[r²SCAN] indium monoantimonide (space group P3m1, No. 156), substitutional Pd impurity at the In site, 1-in-18 replacement (remark: doubtful): substitution energy = 1.1 eV
[PBEsol+DMFT] Fe3Al (space group Fm-3m): maximum dynamically screened moment of a d shell in the paramagnetic state = 2.297 μ_B, max. instantaneous d moment = 2.598 μ_B
[PBEsol] ordered In0.875Ga0.125As (space group P2, No. 3): unit-cell edge length a = 8.515 angstrom, unit-cell parameter b = 6.054 angstrom, cell length c = 9.529 angstrom
[r2SCAN+D3(BJ)-ATM] carborundum (space group P3m1, No. 156), substitutional Cl impurity at the C site (site 2 of 5), 1-in-20 replacement (remark: doubtful): M_tot per cell = 0.125 μ_B, maximum local spin moment = 0.002 μ_B
[r²SCAN] TiCo2Ni3Al4 (space group P4mm, No. 99), substitutional Zn impurity at the Al site (site 3 of 4), 1-in-16 replacement: substitution energy = 0.8 eV
[r2SCAN+SOC] Sc2PdGa3(10-10) surface (space group P63/mmc, No. 194), 13.7 Å thick (remark: doubtful: it includes the strain energy of another functional's geometry): E_surf = 1.2 J/m²
[SG4] SrPd2GeP (space group I4mm, No. 107): density of states N(E) averaged over approximately EF ± 0.4 eV = 0.494 states/eV per atom
[HSE06] LaCu2F8 (space group I422, No. 97), neutral missing Cu atom, supercell of 33 atoms: density of states N(E) averaged over approximately EF ± 0.4 eV = 0.165 states/eV per atom, M_tot per cell = 0.000 μ_B, maximum local spin moment = 0.073 μ_B